DFT results

r2SCAN meta-GGA run on ordered Mg0.9375Cd0.0625Te0.5S0.5(201) surface (C2) finished: γ_surf = 0.48 J m-2
r2SCAN meta-GGA run on Ca2LaGa4 (Immm) finished: net spin moment = 0.00 Bohr magnetons per atom
the study of a defect (r2SCAN, against HSE06's band edges) run on Cu2KS4V (Ama2), Cu-site Ni finished: ΔEf of the defect at midgap under optimal growth conditions for its formation = 0.08 eV
r2SCAN meta-GGA run on N2TiZr2 (Immm) finished: net spin moment = 0.00 Bohr magnetons per atom
r2SCAN+rVV10 run on HgLi2Se4Si (I-42m) finished: calculated min. direct gap = 1.76 eV
HSE06 hybrid DFT run on Bi8In3Nb4O28Sc (P2/m) finished: net spin moment = 0.00 Bohr magnetons per atom
r2SCAN meta-GGA run on Na6PdSn2 (R-3m), (0001) surface finished: work function φ = 2.66 eV
r2SCAN+rVV10 run on C2NbV3(110) surface (Imma) finished: γ_surf = 2.95 J m-2